Calculated properties

Q: What does r2SCAN+rVV10 give for Ga4As3P in P-43m?
A: The magnetic moment per atom is 0.0 μB/atom.

Task: estimate the r2SCAN result for the Tm-Mg-In compound TmMgIn in No. 189 (remark: 4f moments left out).
Answer: magnetic moment per atom 0.0 μB/atom

Task: estimate the r2SCAN+D4 result for YTe<sub>2</sub>S in No. 63.
Answer: magnetic moment per atom 0.0 μB/atom

Task: estimate the r2SCAN result for the hafnium titanium nitride Hf<sub>4</sub>TiN<sub>6</sub> in No. 63 (remark: the magnetic order is undecided).
Answer: magnetic moment per atom 0.0 μB/atom